Calculations on the band of the O-C stretch of CH bonded to two C and O (mixed with the Si-O stretch of OH bonded to Si; the lower in wavenumber of 2 such; one mode per cell) at the reacting site after the step O-SiMe3* + [AlMe2(OiPr)]2 → O-Al2Me3(OiPr)2* + SiMe4 (earlier: SiMe3(NMe2) binds at O-H and loses NMe2 as HNMe2) on α-cristobalite SiO2(101) with 4.9 single silanols per nm² (1.6 nm² cell) with DFT-PBEsol (remark: not checked against measurements; the product may have lower forms) yield an IR band intensity per simulation cell (electric field along the surface normal) of 0.1 km/mol.